DFT results

At the HSE06@PBE level, LiSrGaP2 in I-4m2 (uniaxially strained by +2% along [110]) shows a calculated band gap of 1.3 eV.